hybrid DFT (HSE06) gives Hf2NbV5S12 (P1) a mean nearest-neighbour (NN) distance of vanadium for a coordination number of 9 of 2.597 Å.
SevenNet-l3i5 (machine-learned potential) gives Ta3W2Cu (P4/mmm) a Voigt–Reuss–Hill shear modulus of 54.90 GPa, a VRH Young's modulus of 152.1 GPa, a C11 of 277.2 GPa, a C12 of 208.1 GPa, a C13 of 192.6 GPa and a C33 of 256.4 GPa.
hybrid DFT (HSE06) predicts that Ti₂ZrRh (P4/mmm) has a bulk modulus of 142 GPa.
DFT-PBEsol predicts that Al₂NP (P3m1) (remark: without LO-TO splitting) has a highest phonon wavenumber at q = 0 (without LO–TO splitting) of 720 cm-1.
SCAN+rVV10 gives LuMoN₃ (Ama2) an enthalpy of formation of -1.1 eV/atom.
DFT-PBEsol gives Na₃VS₃Se (R3m) a lowest ω_opt(Γ) (< 0 if imaginary) of 37.74 cm-1, an ε∞ (isotropic average) of 2.470 and a mean long-wavelength refractive index of 1.572.
DFT (LDA) predicts that zinc-blende CdS (F-43m) has a calculated energy gap of 0.8 eV. Experiment gives CdS (F-43m) a band gap of 2.42 eV (sphalerite, 298 K).
DFT-PBEsol gives L12 Ni3Mn (Pm-3m) (on the lattice of Ni3Pd) a density of electronic states g(E) within roughly 0.2 eV on either side of the Fermi level of 1.087 states/eV per atom, a spin polarization around the Fermi energy of 1.23 % and a maximum local spin moment of 3.240 μ_B. Experimentally, unstrained Ni3Mn (Cu3Au type, ordered, Pm-3m) has an ordered moment of 3.18 μB (for Mn, 298 K, neutron diffraction).
PET-OMat-S (machine-learned potential) gives L10 FePt (P4/mmm) (+3% uniaxial strain along [100], other dimensions held) a lowest ω_opt(Γ) (< 0 if imaginary) of 145.4 cm-1.
optB88-vdW gives SrCuGe (P6₃/mmc) an enthalpy of formation of -0.5 eV/atom.
DFT (r2SCAN) gives W₂IrPt (I4/mmm) a volumetric mass density of 20.82 g/cc, a ⟨dNN⟩ of 2.733 Å, a lattice constant a of 3.865 Å, a c lattice constant of 8.059 Å and a shortest W nearest-neighbor distance of 2.733 Å.
PET-MAD-S 1.6 (machine-learned potential) predicts that CdZn4SeTe4 (R3m) (+1.2% biaxial strain in the (10-10) plane) has a cell volume per atom of 29 Å3/atom.
DFT-PBEsol predicts that CaNb₂O₅ (Pmmn) (remark: without LO-TO splitting) has a highest phonon wavenumber at q = 0 (without LO–TO splitting) of 812 cm-1.
rVV10 predicts that AuPS₂ (Cm) (+2.4% uniaxial deformation along [001]) has a strain energy per atom of 1.890 meV per atom and a tension-positive uniaxial stress of 1.126 GPa.
DFT-PBEsol predicts that ordered Sn₀.₂₅Si₀.₇₅O₂ (P2/m) has a calculated energy gap of 3.0 eV.
r2SCAN+D3(BJ) gives MgCdSSe (Pmc2₁) a lowest ω_opt(Γ) (< 0 if imaginary) of 41.63 cm-1, an ε∞ (isotropic average) of 4.811 and a mean long-wavelength refractive index of 2.193.
DFT (r2SCAN) predicts that Cd₄Bi₆O₁₃ (Amm2) has an enthalpy of formation of -1.2 eV/atom.
r2SCAN+rVV10 predicts that TiTe₂ (P6₃mc) has an enthalpy of formation of -0.8 eV/atom. In the lab, TiTe2 (P-3m1) shows a formation enthalpy of -50.9 kcal/mol.
DFT (r2SCAN) predicts that chalcopyrite MgSiN₂ (+3% uniaxial deformation along [110]) has a mean ε_trans of -1.129 %.
HSE06+D3(BJ) predicts that ZrSn2S5Se (P3m1) (-0.8% biaxial strain in the (0001) plane) (remark: without LO-TO splitting) has a highest phonon wavenumber at q = 0 (without LO–TO splitting) of 377 cm-1.
DFT-PBEsol predicts that Mg₂HgZn₂Te₅ (R3m) ([0001], [11-20] shear strain component = +4.5%) has a lowest ω_opt(Γ) (< 0 if imaginary) of 15.22 cm-1.
DFT (r2SCAN) predicts that GaAl₃As₂PSb (Pm) (biaxial ε∥ = +1%, (001) plane) has a lowest ω_opt(Γ) (< 0 if imaginary) of 60.46 cm-1.
HSE06+D3(BJ) gives Mo₃S₃Se₂Te (Cm) an enthalpy of formation of -0.8 eV/atom.
DFT-PBEsol gives BaNbBiO₆ (P312) (remark: without LO-TO splitting) a highest phonon wavenumber at q = 0 (without LO–TO splitting) of 674 cm-1.